Computed values

## Ag3AlB8 (P6/mmm)
DFT (LDA) results
DOS within ~0.4 eV of EF: 0.228 states/eV per atom

## BaSrCa2Zn (P4/mmm)
hybrid DFT (HSE06) results
remark: doubtful: it includes the strain energy of another functional's geometry
E_f: 0.00 eV atom⁻¹

## InGa2AlAs4 (Pmm2)
PET-OMAD-S (machine-learned potential) results
minimum optical phonon frequency ω_min at the Γ point (imaginary modes negative): 49.33 1/cm

## TiMoSi2 (Immm)
DFT (PBEsol) results
minimum optical phonon frequency ω_min at the Γ point (imaginary modes negative): -71.99 1/cm

## Hg3MgS2Se2 (Cmm2)
TASK results
CBM effective mass: 0.13 m0

## BeZnTe2 (P-4m2), uniaxial strain ε = +1.5% along [001]
DFT (r2SCAN) results
unit-cell edge length a: 4.132 Å
c: 6.015 Å
ρ_calc: 5.328 g/cm3
nearest-neighbor distance averaged over all atoms: 2.522 Å
distance from tellurium to the closest atom in its first coordination shell: 2.486 Å
longest Te–X distance (X = first-shell neighbor): 2.629 Å

## BeZn2CdSeTe3 (Pm), pressurized to 4 GPa
HSE12 results
calculated Eg^dir: 2.222 eV

## CuCNS (P63mc), +1% biaxial strain in the (10-10) plane
DFT (PBEsol) results
E_strain: 1.470 meV per atom
⟨σ∥⟩ (tension positive): 1.414 GPa

## PdNi2Ge4 (R-3m)
GAM results
calculated band gap: 0.00 eV

## KAgCu2Br4 (I222)
DFT (r2SCAN) results
static dielectric constant: 7.0

## LaAlTa2O8 (Imm2)
DFT (PBEsol) results
CBM effective mass: 1.25 m0

## HfSnGe2O8 (Pmmm)
DFT (r2SCAN) results
remark: doubtful: two programs disagree under PBEsol
isotropic average of the lattice thermal conductivity tensor at 300 K: 21.72 W/(m K)
mean phonon thermal conductivity κph at 300 K, excluding phonon-isotope scattering: 22.14 W/(m K)

## SnHg2ZnTe4 (Pmm2)
hybrid DFT (HSE06) results
calculated Eg^dir: 1.273 eV
hole conductivity effective mass (directional harmonic mean): 0.534 m0

## Cs2RuO2Cl4 (I4/mmm)
DD-RSH-CAM results
calculated Eg^dir: 5.319 eV

## BaAsO3 (R3m)
r2SCAN+D4 results
volume per atom: 17.6 Å^3/atom

## Ca2N2F (C2/c), +2% biaxial strain in the (001) plane, other dimensions held
PET-OMat-S (machine-learned potential) results
minimum optical phonon frequency ω_min at the Γ point (imaginary modes negative): 128.8 1/cm